Computed values

[LAK on r2SCAN geometries] amorphous oxide with a metal composition of In:Ga:Zn = 2:1:2, Ga atom (bonded to 4 O; to 5 O without the defect; 3.35 Å from the defect) at an O vacancy holding one H (charge -1; as H on metal; the missing O was bonded to 1 In, 1 Ga and 2 Zn; nearest metals Ga at 1.5 Å, In at 1.9 Å, Zn at 2.2 Å, In at 3.0 Å and In at 3.6 Å) (remark: such values missed their lab check; a learned potential made the glass; metals trap two of the electrons, and in HSE06 such forms are almost never as stable as charge +1): ⁷¹Ga NMR quadrupolar coupling parameter C_Q = -20.8 MHz
[HSE06] β-silicon nitride (space group P63/m, no. 176), Zn atom occupying a Si lattice site, most favourable atomic arrangement for each defect charge (remark: not checked against measurements): relaxation volume in charge state -2 with the Fermi level at the valence band maximum = 9.4 Å³, relaxation volume in charge state -2 with the Fermi level at the conduction band minimum = 5.0 Å³, slope of defect formation energy vs. (001) biaxial tensile strain, charge state -2, Fermi level at VBM = -207 meV/%, minimum ∂E_form/∂ε over orientations, uniaxial tension along [100] with lateral relaxation, charge state -2, Fermi level at E_v = -87 meV/%, max. dE_f/dε over orientations (uniaxial stress ∥ [100], tensile ε > 0, q = -2, E_F = E_VBM) = -22 meV/%
[r²SCAN] a-InGaZnO4 obtained at a quenching rate of 3 K ps⁻¹, In atom (bonded to 6 O; 2.56 Å from the defect) at interstitial H (charge -1; as a hydroxyl; nearest metals Zn at 2.2 Å, In at 2.6 Å, Ga at 2.6 Å, In at 2.7 Å and In at 2.8 Å) (remark: not checked against measurements; a learned potential made the glass; metals trap two of the electrons, and in HSE06 such forms are almost never as stable as charge +1; includes a lasting rearrangement of the glass; without the cell's charged background, about 0.2 eV higher per unit of positive charge; with the core hole its sign may differ): initial-state In 1s core-level binding energy shift relative to the In average in the defect-free film = -0.36 eV, In 1s BE shift (initial state only, same atom, defective minus pristine) = 0.03 eV
[r2SCAN-D4//ωB97X-D3(BJ)] gaseous FeH(CO), name: carbonylhydridoiron (remark: not checked against measurements): vertical IE = 8.85 eV, adiabatic ionisation potential (AIP) = 8.33 eV, electron affinity (vertical) = 0.74 eV, adiabatic electron affinity (AEA) = 0.89 eV, vertical photodetachment energy of the anion = 0.98 eV
[optB88-vdW//rev-vdW-DF2] SiCl3(ads) on CoSi2(111) with Si termination (remark: the same calculation in rev-vdW-DF2 missed its lab check): formation energy (gas-phase references: HCl, SiH4, H2) = -3.55 eV
[r²SCAN] amorphous In-Ga-Zn oxide (In:Ga:Zn = 1:2:1), Ga atom (with a share of the trapped electrons; neighbours O at 1.84, 1.86 and 1.91 Å; nearest metal Zn at 2.57 Å; 1.65 Å from the defect) at an O vacancy (charge 0; the missing O was bonded to 2 Ga and 1 Zn; nearest metals Zn at 1.6 Å, Ga at 1.6 Å, Ga at 1.6 Å, Ga at 3.1 Å and Ga at 3.3 Å) (remark: not checked against measurements; a learned potential made the glass; with the core hole its sign may differ): initial-state Ga 1s core-level binding energy shift relative to the Ga average in the defect-free film = 0.51 eV, Ga 1s BE shift (initial state only, same atom, defective minus pristine) = 0.45 eV
[r2SCAN + Boltzmann transport with a constant mean free path] Zr5ZnSb3 (space group P63/mcm), r2SCAN structure (remark: not checked against measurements): transverse Lorentz-force magnetoresistance Δρ/ρ (mean over three axes, B × MFP = 100 T nm) = 4.1 %, transverse Lorentz-force magnetoresistance Δρ/ρ (mean over three axes, B × MFP = 1000 T nm) = 57 %, orbital LMR at B × MFP = 100 T nm (mean of three axes) = 1.9 %, orbital LMR at B × MFP = 1000 T nm (mean of three axes) = 21 %
[optB88-vdW//rev-vdW-DF2] reaction SiH3SiH2SiH2* → SiH2SiH2* + SiH3* on Ru/Si-terminated CsCl-type RuSi(110) (remark: not checked against measurements; an adsorbate has partly split; a bond is so stretched that an adsorbate may be little more than its pieces): reaction energy relative to isolated adsorbed species, without coadsorbate interactions = 0.03 eV
[LAK on r2SCAN geometries] amorphous In-Ga-Zn oxide (In:Ga:Zn = 1:1:4), Zn atom (bonded to 4 O; 2.65 Å from the defect) at interstitial H (charge -1; as H on metal; nearest metals Zn at 1.6 Å, Zn at 2.0 Å, Zn at 2.5 Å, Zn at 2.7 Å and Zn at 3.1 Å) (remark: such values missed their lab check; a learned potential made the glass; usually not the lowest form at this charge): zinc-67 quadrupolar coupling C_Q = 19.8 MHz
[r2SCAN+rVV10] Lu-doped rocksalt Ga0.75Sc0.25N with 16.7% of the cation sites substituted, zero stress, one Ga28Sc12Lu8N48 special quasirandom structure (SQS) (remark: the same calculation in HSE06 missed its lab check): computed E_g (counting any defect levels) = 1.76 eV
[scalar-relativistic LDA] neutral H atom interacting with a neutral O atom in vacuum, lowest state identified, atoms colliding head-on, vs. initial relative kinetic energy (remark: not checked against measurements): r_min at 1000 eV = 0.0765 Å
[r2SCAN+rVV10] hydroxylated α-quartz SiO2(0001) with 9.7 geminal silanols per nm², after adsorption of 5.6 HCl per nm², removal of one surface atom as SiCl4(g), surface unit cell of 1.44 nm² (remark: not checked against measurements; an upper bound): removal energy at the easiest site found, with any ligands taken from the surface = 3.53 eV
[HSE06 (partly with r2SCAN force constants) + T-matrix and Boltzmann transport] wurtzite aluminum nitride (space group P63mc, no. 186), Fe interstitial defect, neutral defect with 2 unpaired electrons, concentration 1 × 10²⁰ cm⁻³ (remark: the same calculation in r2SCAN missed its lab check; leaves out scattering by the defect's spin or reorientation): average phonon-defect scattering rate at 2 THz due to force-constant changes only = 0.28 ns⁻¹, average phonon-defect scattering rate at 3 THz due to force-constant changes only = 1.7 ns⁻¹, average phonon-defect scattering rate at 4 THz due to force-constant changes only = 6.5 ns⁻¹, average phonon-defect scattering rate at 6 THz due to force-constant changes only = 54 ns⁻¹, average phonon-defect scattering rate at 8 THz due to force-constant changes only = 110 ns⁻¹, average phonon-defect scattering rate at 12 THz due to force-constant changes only = 110 ns⁻¹
[r2SCAN+rVV10] hydroxylated m-HfO2(-111) slab with 2.3 singly coordinated and 2.3 bridge-bonded OH groups per nm² of surface, surface Hf atom (bonded to 6 O, and to N of the adsorbate; 1.5 Å below the adsorbate-free surface's top heavy atom) beside intact adsorbed trimethyl(pyrrolidino)silane, coverage = 0.76/nm2: minimum Hf–O bond length = 2.07 Å, distance from Hf to its farthest bonded O neighbor = 2.22 Å, length of the Hf-N bond to the adsorbed species = 2.51 Å
[r2SCAN+rVV10] free-standing Hf0.5Zr0.5O2 slab (parent phase: polar orthorhombic Pca21, orientation: (010), cation layers: 3), polar axis along c, alternating Hf and Zr planes, clean surfaces (remark: not checked against measurements; it may have no barrier to the lower form; only metastable): surface stress f along the 5.06 Å cell axis (f > 0 for tension) = 0.13 N/m, surface stress perpendicular to the 5.06 Å cell edge (tensile positive) = 2.15 N/m, absolute shear surface stress along the 5.06 Å lattice vector = 3.67 N/m
[r²SCAN] polar orthorhombic (Pca21) HfO2 with Yb on 18.8% of the cation sites and compensating vacancies on 4.69% of the O sites, stress-free, one quasi-random Hf26Yb6O61 cell, single domain, axis 1 the long one and 3 along the polarization as counted from fluorite (remark: not checked against measurements; the polar phase is strongly distorted; a more distorted form of the stress-free polar phase is lower): stiffness matrix element C44 = 65 GPa, stiffness matrix element C55 = 57 GPa, stiffness matrix element C66 = 86 GPa
[ωB97M-V/SMD//B3LYP-D4 with no outer waters] aqueous half-reaction [MoO(OH)3(H2O)] + H2O + H⁺ + e⁻ ⇌ [Mo(OH)4(H2O)2] (remark: this method missed its lab check; the method's mean absolute error on like measurements is 0.49 V): E° vs SHE = -0.40 V
[rev-vdW-DF2] otherwise hydrogen-terminated Si(110) surface, band of the bend of SiH bonded to Ge (mixed with the bend of SiH bonded to three Si; one mode per cell) at the reacting site after the step SiH3* → SiH* + H2(g) (at two bonded surface atoms (Ge-SiH3 and Ge-H)), 1.3 nm² supercell (remark: the product may have lower forms): harmonic normal-mode frequency = 589 1/cm
[PBE0-D3(BJ)//ωB97X-D3(BJ)] gaseous Fe(CO)4(SMe2), name: tetracarbonyl(dimethyl sulfide)iron (remark: not checked against measurements; the double hybrid and the other functionals disagree): vertical IE = 7.48 eV, adiabatic ionisation potential (AIP) = 6.73 eV, AEA to a weakly bound anionic complex of fragments = 1.28 eV
[ωB97M-V//ωB97X-D3(BJ)] gas-phase dissociative ionization e⁻ + VMe3 → VMe2 + CH3⁺ + 2 e⁻ (remark: not checked against measurements): E_th (thermochemical, 0 K) = 12.02 eV
[r²SCAN] wurtzite GaN (space group P63mc), interstitial H next to interstitial H, in its lowest form at each charge (remark: the pair may not be bound; not checked against measurements): relaxation volume in charge state +2 with the Fermi level at the valence band maximum = 12.8 Å³, relaxation volume in charge state +2 with the Fermi level at the conduction band minimum = 24.2 Å³, slope of defect formation energy vs. (001) biaxial tensile strain, charge state +2, Fermi level at VBM = -256 meV/%, minimum ∂E_form/∂ε over orientations, uniaxial tension along [100] with lateral relaxation, charge state +2, Fermi level at E_v = -102 meV/%, max. dE_f/dε over orientations (uniaxial stress ∥ [100], tensile ε > 0, q = +2, E_F = E_VBM) = -79 meV/%
[DD-RSH-CAM] tungsten(VI) oxide (space group P21/c, no. 14), Fe atom occupying a W lattice site (remark: this charge state isn't settled): closest iron–oxygen distance, charge state +2 = 1.79 Å, Fe dopant offset from the lattice site at q = +2 = 0.88 Å, closest iron–oxygen distance, charge state +1 = 1.84 Å, Fe dopant offset from the lattice site at q = +1 = 0.54 Å, closest iron–oxygen distance, charge state -2 = 1.93 Å, Fe dopant offset from the lattice site at q = -2 = 0.23 Å
[HSE06 ΔSCF on r2SCAN+rVV10 geometries] gaseous (tert-butylimido)tris(diethylamido)tantalum (Ta(NtBu)(NEt2)3), N atom (bonded to 2 C and Ta; one of 3 alike), isolated-molecule calculation (remark: its lab check passed, but lacked some of these elements): N 1s ionization potential (IP, relative to vacuum, aligned to one experimental line) = 402.84 eV, shift in N 1s core ionisation energy relative to nitrogen attached to 3 H in NH3 gas = -2.68 eV
[DD-RSH-CAM] rutile stannic oxide (space group P42/mnm, no. 136), Mg atom occupying a Sn lattice site (remark: the host's gap may be too wide): (−2/−1) level relative to the valence band maximum = 2.54 eV, (−2/−1) level's depth below the conduction band minimum = 1.60 eV
[rev-vdW-DF2//r2SCAN+rVV10] bare (0001) surface of α-Al2O3, reaction Al(hfac)3* + 3 H* (on O) → Al vacancy holding 3 H + Al(hfac)3(g) at a top Al atom (originally bonded to 3 O), surface unit cell of 1.37 nm² (remark: not checked against measurements; a state may be metastable; crowded by its periodic images): etch product desorption energy = 4.15 eV
[LC-ωPBE-D3(BJ)/SMD//B3LYP-D4] aqueous hydrolysis of the Si–O bond in the Zr silicate model cluster Si(OH)3-OZr(OH)3 with the assistance of H3PO4, extra explicit waters: 3, etchant: 1 M, mechanism: associative (remark: this method missed its lab check; includes the metal's uptake of water; the metal may hold too few waters; forms with a further bridge, which can be much lower, were left out): complexation free energy at 25 °C (reactant complex minus separated reactants) = -63.5 kJ/mol, Gibbs free energy of the first transition state (Si-O bond formation) relative to the separated reactants at 25 °C = 17.6 kJ/mol, relative free energy ΔG of the adduct IM1 at 25 °C (separated reactants taken as zero) = 5.9 kJ/mol, G_rel of intermediate 2 (adduct, 25 °C, reference: reactants at infinite separation) = 5.7 kJ/mol, relative Gibbs energy of TS3 (Si-O scission, 25 °C, separated reactants = 0) = 23.3 kJ/mol, free energy of the product complex with respect to the isolated reactants at 25 °C = -65.6 kJ/mol
[r2SCAN+rVV10] polar orthorhombic (Pca21) HfO2 with Dy on 6.25% of the cation sites and compensating vacancies on 1.56% of the O sites, stress-free, one quasi-random Hf30Dy2O63 cell: mean Bader charge on Dy atoms = 2.19 e, mean Bader charge on Hf atoms = 2.73 e, mean Bader charge on O atoms = -1.37 e
[PBEsol] Ca2In (space group Pnma, no. 62), r2SCAN cell and atomic positions, with c > a > b: ρ₀λ product along a (constant mean free path approximation) = 34.7 ×10⁻¹⁶ Ω m², resistivity–mean free path product for transport along b, constant-λ approximation = 27.5 ×10⁻¹⁶ Ω m², product of bulk resistivity and electron mean free path for current along c, with constant mean free path = 61.0 ×10⁻¹⁶ Ω m², resistivity-mean free path product ρλ in the constant-λ approximation (from the orientationally averaged conductivity) = 36.7 ×10⁻¹⁶ Ω m²
[r²SCAN] amorphous oxide with a metal composition of In:Ga:Zn = 10:1:1, O atom (bonded to 3 In and 1 Zn at 1.95 to 2.38 Å), sample 4, generated by quenching, no defect introduced (remark: such values missed their lab check; a learned potential made the glass): C_Q(¹⁷O) = 2.47 MHz, asymmetry parameter of the nuclear quadrupole interaction = 0.55
[RPBE//rev-vdW-DF2] the reaction CH3CH2OH* → CH3CH2O* + H* on Ir(111) precovered with 11.6 F per nm², 1.03 nm² cell: reaction barrier measured from the adsorbed reactant = 1.44 eV, reverse activation barrier from the separately adsorbed products = 0.82 eV, transition-state energy relative to that on the clean surface, both referenced to the gas phase = -0.17 eV
[r2SCAN+rVV10] barium-doped tetragonal ZrO2 (space group P42/nmc) with Ba on 6.25% of its cation sites and compensating vacancies on 3.12% of its O sites, polar-phase (111) in-plane lattice, ε_∥ = -2%, this phase in its lowest-energy epitaxial orientation, single quasirandom Zr30Ba2O62 supercell (remark: this method missed its lab check; the tetragonal cell is distorted, and is tetragonal only on average): average low-frequency dielectric constant at constant strain = 34.9, static κ normal to the film at fixed strain, fourfold axis about 55° off the film normal = 38.5, lowest principal static dielectric constant at constant strain = 23.3, intermediate principal clamped static permittivity ε^S = 39.5, highest principal static k value at fixed strain = 41.8
[r2SCAN+rVV10] clean Mo(100) surface after uptake of 10.1 Cl atoms/nm², removal of one surface atom as MoCl4(g), surface unit cell of 0.79 nm² (remark: not checked against measurements; an upper bound; r2SCAN+rVV10's magnetism here may be an artefact): removal energy at the easiest site found, with any ligands taken from the surface = 6.67 eV